Simulation summary

| crystal | space group | system | functional | remark | result |
|---|---|---|---|---|---|
| freestanding (111)-oriented HfO2 thin film 3 cation layers thick, cut from the ferroelectric orthorhombic Pca2_1 phase | - | c as the polar axis, uptake of 4 H2O per surface plus transfer of 1 H⁺ from the positive to the negative surface, cell area 45 Å² | r2SCAN+rVV10 | not checked against measurements | mean QTAIM charge of the cations in cation plane 1 from the surface at the positive end of the polarization 2.66 e; mean QTAIM charge of the cations in cation plane 2 from the surface at the positive end of the polarization 2.66 e; mean QTAIM charge of the cations in cation plane 3 from the surface at the positive end of the polarization 2.66 e |
| zinc-blende SiGe | - | phosphorus substituting for germanium complexed with an oxygen interstitial defect (P_{Ge}–O_{i}), atomically ordered alloy, defect with charge q = -1 | DFT (r2SCAN) | such values missed their lab check; one k-point can split like atoms by about 0.3 eV; the frozen core may make Si's shifts 10 to 20% too large | mean initial-state Si 2p binding energy shift of 2 atoms at 1.6 Å from the defect centre, relative to the pristine crystal 0.23 eV; mean initial-state Si 2p binding energy shift of 2 atoms at 3.2 Å from the defect centre, relative to the pristine crystal 0.17 eV; mean initial-state Si 2p binding energy shift of 2 atoms at 3.7 Å from the defect centre, relative to the pristine crystal -0.40 eV |
| bare Ru(0001) slab | - | reaction Ru(chd)(CO)3 → Ru(chd)(CO)2* + CO* (Ru(chd)(CO)3 = tricarbonyl(1,3-cyclohexadiene)ruthenium) at a full inhibitor layer of butanethiol (bound by BuSH → C4H9S* + ½ H2; 5.7 per nm²), less one molecule per cell,, A = 1.57 nm² per cell | rev-vdW-DF2//r2SCAN+rVV10 | not checked against measurements; other bonds change too; the inhibitors move aside, over an unknown barrier; the top may be a constrained point on the way into the layer | transition-state energy referenced to the reactants at infinite separation 1.29 eV; change in transition-state energy on inhibition, inhibited minus uninhibited, most favourable site on each surface 4.73 eV |
| freestanding monolayer h-BN with B substituted at the N site | - | - | hybrid DFT (HSE06) | depends on the cell's size; not checked against measurements | formation energy when neutral (from α-B and N2 gas) 7.09 eV; defect formation energy in the neutral charge state, B-rich limit 4.42 eV; defect formation energy in the neutral charge state, N-rich limit 9.76 eV |
| β-Si3N4(0001) surface terminated with 6.0 NH2 and 6.0 NH per nm² | - | band of the umbrella of CH3 bonded to C (mixed with the wag of CH2 bonded to C and N; 4 modes per cell) at the reacting site after the step N-H* + Hf(NEtMe)4 → N-Hf(NEtMe)3* + HNEtMe, in-plane cell area of 1.5 nm² | rev-vdW-DF2 | such values missed their lab check in r2SCAN+rVV10; the product may have lower forms | intensity-weighted harmonic frequency ΣI_iω_i/ΣI_i 1340 cm⁻¹ |
| the gas-phase protolysis NbCl5 + CH3OH → Nb(CH3O)Cl4 + HCl | - | - | transition-state theory with Eckart tunneling on ωB97M-V//ωB97X-D3(BJ) | this method missed its lab check on rates | log10 k_HPL at 100 °C (k in cm³/molecule/s) -13.5; log10 k_HPL at 200 °C (k in cm³/molecule/s) -13.6; log10 k_HPL at 300 °C (k in cm³/molecule/s) -13.6; log10 k_HPL at 400 °C (k in cm³/molecule/s) -13.5 |
| bare W(110) slab | - | WOCl4 adsorbed on a full inhibitor layer of butanethiol (bound by BuSH → C4H9* + S* + ½ H2; 2.7 per nm²), less one molecule per cell,, A = 1.48 nm² per cell | r2SCAN+rVV10 | - | shortest distance from the molecule's Cl to the surface's W 2.54 Å; shortest distance from the molecule's O to the surface's W 2.11 Å; d_min(W_mol–W_surf) 2.58 Å; h(W) of the precursor above the uppermost heavy atom of the unperturbed layer -2.2 Å; total Bader charge of the adsorbed molecule -1.77 e |
| N on O's site in amorphous Ga-Zn oxide (Ga:Zn = 2:1) | - | at an O site originally bonded to Ga at 1.82 Å, Ga at 1.84 Å, Zn at 1.95 Å | hybrid DFT (HSE06) | a learned potential made the glass; not checked against measurements, and a related check on crystals missed; the RPA puts such levels lower in energy; one site in one model | transition level ε(+1/-1) measured down from the CBM 1.28 eV |
| the gas-phase ion-pair formation e⁻ + Mo(C2H4) → Mo⁻ + C2H4⁺ + e⁻ | - | - | CCSD(T)//ωB97X-D3(BJ) | not checked against measurements | thermochemical threshold E_th(0 K) 10.49 eV |
| gas-phase DEA reaction TiHCl3 + e⁻ → TiCl3 + H⁻ | - | - | CCSD(T)//ωB97X-D3(BJ) | not checked against measurements; some of this molecule's thresholds have a large triples correction | thermochemical threshold E_th(0 K) 1.54 eV |
| Ru-site Mn in the Σ5 (310)/[001] symmetric tilt GB of RuAl with the CsCl structure | - | solute coverage 3.55 atoms/nm² | DFT (PBEsol) | - | manganese solute magnetic moment 3.35 μ_B |
| the gas-phase ligand exchange MoCl5 + AlH(CH3)2 → MoHCl4 + Al(CH3)2Cl | - | - | ωB97X-D3(BJ) | - | distance between the Mo and Cl atoms of the reacting bond in the first reactant 2.28 Å; Mayer bond index for the Mo-Cl bond that reacts in the first reactant 1.13; q(Mo) (Hirshfeld, reactant 1) 0.65 e; separation between the Al and H atoms of the second reactant's reacting bond 1.59 Å; Mayer bond order (MBO) of the reactive Al–H bond in the second reactant 0.94; q(Al) (Hirshfeld, second reactant) 0.55 e |
| amorphous In-Ga-Zn-O (In:Ga:Zn = 1:2:1) | - | Zn atom (bonded to 5 O; 2.67 Å from the defect) at interstitial H (charge +1; as a hydroxyl; nearest metals Ga at 2.4 Å, Zn at 2.7 Å, In at 2.7 Å, Ga at 2.8 Å and In at 3.0 Å) | LAK on r2SCAN geometries | such values missed their lab check; a learned potential made the glass; the sign means little, as η is near 1 | ⁶⁷Zn NQCC (C_Q) 15.3 MHz |
| free pair of neutral krypton and rhenium atoms | - | collision treated classically, repulsive wall only, lowest state found, as a function of relative translational energy | scalar-relativistic ωB97M-V | not checked against measurements | momentum transfer cross-section σ_mt at a collision energy of 100 eV 5.08 Å²; momentum transfer cross-section σ_mt at a collision energy of 300 eV 3.24 Å²; momentum transfer cross-section σ_mt at a collision energy of 1000 eV 1.82 Å²; momentum transfer cross-section σ_mt at a collision energy of 3000 eV 1.00 Å² |
| gaseous TeHMe⁺ | - | doublet, cation of: hydrido(methyl)tellurium | ωB97X-D3(BJ) | - | Te–H interatomic distance (central atom to ligand) 1.656 Å; Te–C distance 2.104 Å; angle C-Te-H 95 ° |
| AlMeCl2 adsorbed on Si(100)-(2×1), with one H on each dimer atom | - | coverage 0.85 per nm², intact | r2SCAN+rVV10 | - | Bader net charge on the adsorbed molecule or its fragments -0.01 e; vacuum level shift ΔE_vac due to adsorption 0.15 eV |
| bare Cu(111) | - | reaction [C6H5N]H* + SiH3(NiPr2) → [C6H5N]SiH3* + HNiPr2 (SiH3(NiPr2) = (diisopropylamino)silane) at a full inhibitor layer of aniline (bound by aniline → C6H6N* + ½ H2; 5.4 per nm²), less one molecule per cell,, 1.48 nm² cell, gas at 10 Pa | transition-state theory on optB88-vdW//r2SCAN+rVV10 | not checked against measurements; a higher saddle may lie on the way; an unconfirmed saddle; other bonds change too; with estimated vibrations | log10 of the net turnover frequency in s⁻¹ at 150 °C, neglecting competing reactions -18.1; log10 of the net turnover frequency in s⁻¹ at 250 °C, neglecting competing reactions -14.9; log10 of the net turnover frequency in s⁻¹ at 350 °C, neglecting competing reactions -12.7 |
| GaN | - | niobium substituting for gallium (Nb_{Ga}) | r2SCAN with HSE06 band edges | such peaks were too low in GaN | emission peak energy for radiative hole capture in charge state +1 1.83 eV |
| quartz (SiO2) | P3_221 | boron substituting for silicon complexed with boron substituting for silicon (B_{Si}–B_{Si}), charge -1, spin 1/2, about C1 symmetry, nucleus: O with 2 B at 1.59 to 1.61 Å, with the most spin | hybrid DFT (HSE06) | - | ¹⁷O Fermi contact term -63.1 MHz; ¹⁷O axial hyperfine parameter b with A∥ = a + 2b -135 MHz; oxygen-17 quadrupole coupling constant (QCC) -13.3 MHz; η_Q 0.89; spin density integrated over the atom's Voronoi cell 0.884 electrons; N_s↑ − N_s↓ in the atom's PAW sphere 0.014 electrons |
| gas-phase reaction TaCl4(OSiMe3) → TaCl4 + OSiMe3 | - | - | a collision-limit estimate on PBE0-D3(BJ) | not checked against measurements | upper bound on log10(k∞/s⁻¹) at 200 °C -30.6; upper bound on log10(k∞/s⁻¹) at 300 °C -21.8; upper bound on log10(k∞/s⁻¹) at 400 °C -15.6 |
| elementary step SiF2* → SiF* + F* on the Si-terminated (011) surface of MnP-type RhSi (axes b < a < c) | - | - | r2SCAN+rVV10//rev-vdW-DF2 | the same calculation in rev-vdW-DF2 missed its lab check | activation barrier relative to the adsorbed reactant 0.58 eV; saddle-point energy with respect to the gaseous reactant -2.36 eV |
| the aqueous cleavage of the Sn-O bond of Sn(CH3)(OH)2-OSn(OH)2CH3 (a cluster model of a tin-oxo resist) by H3PO4 | - | 3 further explicit waters, etchant at 1 mol/L, a path on which the metal first binds the new group | LC-ωPBE-D3(BJ)/SMD//B3LYP-D4 | this method missed its lab check; no saddle was found, so a constrained structure stands in for it; includes the metal's uptake of water; the metal may hold too few waters; forms with a further bridge, which can be much lower, were left out | ΔG‡(TS1) vs. separated reactants (Sn–O formation, 25 °C) -17.6 kJ mol⁻¹; Gibbs free energy of TS3 (Sn-O bond cleavage) relative to the separated reactants at 25 °C -28.1 kJ mol⁻¹ |
| the gas-phase dissociation GeF(NH2)3⁻ → Ge(NH2)3⁻ + F | - | - | ωB97M-V//ωB97X-D3(BJ) | not checked against measurements; the ion is at best metastable | dissociation energy at 0 K 3.62 eV |
| tetragonal (P42/nmc) phase of HfO2 doped with Gd on 6.25% of cation sites, with 1.56% of the O sites vacant for charge compensation | - | ε_xx = ε_yy = -3% referred to the polar phase's (001) plane, this phase's own lowest-energy orientation, one SQS realization, Hf30Gd2O63 | DFT-LDA | not checked against measurements | shortest pseudocubic lattice parameter 4.846 Å; intermediate pseudocubic lattice constant 5.043 Å; pseudocubic long-axis length 5.140 Å |
| amorphous In-Ga-Zn-O (In:Ga:Zn = 4:1:1) | - | O atom (neighbours Zn at 1.98 Å (which has 4 O), In at 2.10 Å (5 O), Zn at 2.12 Å (5 O), In at 2.26 Å (6 O); 3.82 Å from the defect) at interstitial H (charge -1; as H on metal; nearest metals In at 1.8 Å, In at 2.0 Å, In at 2.4 Å, In at 3.2 Å and In at 3.6 Å) | HSE06 ΔSCF on r2SCAN geometries | not checked against measurements; a learned potential made the glass; the structure isn't a minimum in HSE06; usually not the lowest form at this charge; includes a lasting rearrangement of the glass; without the cell's charged background, about 0.2 eV higher per unit of positive charge | oxygen 1s core-level binding energy minus its mean value in the film without defects -0.29 eV |
| In dangling bond (backed by two As and one O) with Si in place of the In near the interface of HfO2 on In-terminated InAs(001) | - | 0.2 Å beneath interface 1 in InAs, upper cation-terminated (001) InAs–HfO2 interface | TASK | one site in one model; one charge is only metastable; the same calculation in HSE06 missed its lab check | +1/0 CTL relative to the InAs VBM 1.07 eV |
| amorphous In-Ga-Zn oxide (In:Ga:Zn = 1:3:2) | - | O atom (bonded to 1 In and 2 Ga; to 3 Ga without the defect; 2.89 Å from the defect) at an O vacancy holding one H (charge -1; as H on metal; the missing O was bonded to 1 In and 2 Ga; nearest metals Ga at 1.8 Å, Ga at 2.0 Å, Ga at 2.8 Å, In at 3.0 Å and Zn at 3.3 Å) | HSE06 on r2SCAN geometries | such values missed their lab check; a learned potential made the glass; metals trap two of the electrons, and in HSE06 such forms are almost never as stable as charge +1; includes a lasting rearrangement of the glass | oxygen-17 quadrupolar coupling C_Q 4.63 MHz |
| amorphous InGaZn4O7 capped with amorphous Al2O3 | - | O atom (bonded to 1 Al at 1.74 Å and 2 In at 2.09 to 2.14 Å; 2.3 Å into the amorphous InGaZn4O7 from the interface) in a stack | r2SCAN ΔSCF on HSE06 geometries | atoms' shifts narrowly missed their lab check; one small model of the interface | O 1s core-level shift with respect to the mean binding energy in the a-InGaZn4O7 interior 0.03 eV |
| wurtzite AlN with Li on 12.5% of the cation sites and Si on 25% of the cation sites | - | stress-free, one quasi-random Al30Si12Li6N48 cell | DFT (r2SCAN) | not checked against measurements | a lattice parameter 3.077 Å; lattice constant c 4.932 Å |
| InGaZnO4 in a low-density amorphous state at 5.24 g/cm³ | - | In atom (bonded to 5 O at 2.09 to 2.17 Å), defect-free quenched configuration #3 | DFT (r2SCAN) | such values missed their lab check, which had only other elements; a learned potential made the glass | ¹¹⁵In NQCC (C_Q) 249 MHz; asymmetry parameter η of the electric field gradient tensor 0.26 |
| hexagonal La2O3 | P-3m1 | vanadium (V, which isn't a vacancy) on La's site | DFT (r2SCAN) | - | unpaired-spin count for q = +2 0.0; unpaired-spin count for q = +1 1; unpaired-spin count for q = 0 2; unpaired-spin count for q = -1 3; unpaired-spin count for q = -2 4; unpaired-spin count for q = -4 4 |
| aqueous oxidation of the Ge-Ge bond of Ge(GeH3)(SiH3)(OH)-GeH3 (a cluster model of SiGe) by HO2⁻ | - | one-step oxidation, [etchant] = 1 M, 3 extra explicit H2O | LC-ωPBE-D3(BJ)/SMD//B3LYP-D4 | this method missed its lab check; ωB97M-V's barriers for Ge and SiGe are far above those from measured etch rates | Gibbs free energy of activation ΔG‡ at 25 °C for the greatest climb from the reactants or any previously reached minimum 108.1 kJ mol⁻¹; decadic logarithm of the Eyring–Polanyi rate per bond in s⁻¹ at 25 °C with etchant at 1 mol dm⁻³ -6.1 |